Computed values

Ir6 Nb1 W1 (P4/mmm); DFT (r2SCAN); states at the Fermi level per eV per atom of its element (Nb 4d) 0.36; states at the Fermi level per eV per atom of its element (W 5d) 0.45; states at the Fermi level per eV per atom of its element (Ir 5d) 0.36
BaAg6In4 (P-6); DFT (r2SCAN); states at the Fermi level 0.46 per eV per atom
Pa1 Pu2 S6 Tl2 (C2/m); hybrid DFT (HSE06); computed band gap 2.1 eV
Au2 Sc3 Y1 (Pmc21); DFT (r2SCAN); unscreened plasma energy of free electrons 2.00 eV; least unscreened plasma energy over polarisations 1.52 eV; lowest plasmon 12.54 eV; plasmonic quality −ε1/ε2 at 633 nm 0.13; sunlight absorbed by an opaque piece 49 %; daylight through a 10 nm film 33 %
Br1 Cl1 Cr2 S2 (Pmm2); r2SCAN+rVV10; electron effective mass 0.63 m_e
Ga1 Mg1 Te3 (P21/m); r2SCAN+rVV10; nearest neighbours (Ga–Te) 2.59 Å; nearest neighbours (Mg–Te) 2.84 Å
Mn5 Si3 (I4mm); DFT (r2SCAN); states at the Fermi level per eV per atom of its element (Mn 3d) 0.79; states at the Fermi level per eV per atom of its element (Si 3p) 0.16
La6 Sb2 Zn1 (P-62m); r2SCAN+rVV10; shear modulus 23.4 GPa; Young's modulus 60.2 GPa; Poisson ratio 0.28; density 6.48 g/cm³; hydrostatic bulk modulus 46.6 GPa; universal anisotropy index 0.18